Within DFT-r2SCAN, a (001)-oriented surface of stannite-type CuZn2GaSe4 is found to have a surface energy σ of 0.57 J m⁻². Within DFT-r2SCAN, the (102) surface of Fe2Co (space group I4/mmm) is found to have a surface energy σ of 2.82 J m⁻². A (112)-oriented surface of Ti6AuGa5 (space group Immm, orthorhombic) was studied in DFT-r2SCAN, where its surface energy σ equals 1.77 J m⁻². Within r2SCAN+rVV10, the (100) surface of RuPS (space group P213) is found to have a surface energy σ of 0.88 J m⁻². Within DFT-r2SCAN, the (001) surface of La5Sb4S (space group I4/m) is found to have a surface energy σ of 0.53 J m⁻². A (0001)-oriented surface of Y10NiAl3 (space group P63/mmc, hexagonal) was studied in DFT-r2SCAN, where its surface energy σ equals 1.18 J m⁻². The (102) surface of Ba2YFe3O8 (space group P4/mmm) was studied in DFT-r2SCAN (remark: may be polar), where its surface energy σ equals 1.06 J m⁻². Within DFT-r2SCAN, a (11-24)-oriented surface of BaAgP (space group P63/mmc, hexagonal) is found to have a surface energy σ of 0.70 J m⁻². The (110) surface of Nb4V2Si5 (space group Ibam) was studied in DFT-r2SCAN, where its surface energy σ equals 2.03 J m⁻². Within DFT-r2SCAN, a (100)-oriented surface of MgCdSi2P4 (space group I-4, tetragonal) is found to have a surface energy σ of 1.13 J m⁻². Within DFT-r2SCAN, a (10-13)-oriented surface of LiBaP (space group P63/mmc, hexagonal) is found to have a surface energy σ of 0.68 J m⁻². A (10-3)-oriented surface of HgGeS (space group P21/m, monoclinic) was studied in r2SCAN+rVV10, where its surface energy σ equals 0.29 J m⁻².